Computed values

We ran r2SCAN+D3(BJ) on TaNbSe in P4mm, #99 (ordered, space group P4mm, 27% unlike pairs) and found that its density of states N(E) averaged over approximately E<sub>F</sub> ± 0.4 eV is 0.545 states/eV per atom and its ΔE relative to the P4mm ordered structure (54% unlike pairs) is 1.571 meV/atom.

When TaMoN<sub>2</sub> in Pmma, #51 is calculated with r²SCAN, the average volume per atom is 10.3 A^3/atom.

When C<sub>14</sub>H<sub>16</sub>Cu<sub>2</sub>N<sub>8</sub>S<sub>4</sub> in P-1, #2 (2 GPa) is calculated with r2SCAN+rVV10, the largest single-site spin moment (m<sub>max</sub>) is 0.510 μ_B.

We ran r2SCAN0 on Sc<sub>2</sub>Hf<sub>2</sub>O<sub>7</sub> in Fd-3m, #227 and found that its calculated band-gap energy is 4.93 eV.

When C<sub>8</sub>H<sub>8</sub>N<sub>4</sub>O<sub>2</sub> in P2<sub>1</sub>/c, #14 is calculated with r2SCAN+D3(BJ), the calculated min. direct gap is 4.683 eV.

We ran MS1 on Sn<sub>3</sub>S<sub>3</sub>Se<sub>2</sub>Te in P3m1, #156 and found that its density of states N(E) averaged over approximately E<sub>F</sub> ± 0.2 eV is 0.160 states/eV per atom.

When PO2 in Im-3 is calculated with r2SCAN+D4, the median photon energy of the optical transitions is 8.455 eV.

When KLiZnO<sub>2</sub> in C2/m, #12 is calculated with r²SCAN, the enthalpy of formation is -1.75 eV atom⁻¹.